We ran DFT-HSE06 on Al3InMg2Te8 (space group Pm) and found that its density is 4.481 g/cm³, its mean distance to the nearest neighbour is 2.653 Å, its lattice constant a is 7.536 Å, its lattice constant b is 8.708 Å, its lattice constant c is 7.557 Å and its β of the conventional cell is 109.0 °. We ran DFT-r2SCAN on Ru2InPb3 (space group Fmmm) and found that its density is 11.13 g/cm³, its mean distance to the nearest neighbour is 2.827 Å, its lattice constant a is 6.384 Å, its lattice constant b is 9.273 Å, its lattice constant c is 9.458 Å and its mean distance from In to its 10 nearest neighbours is 3.089 Å.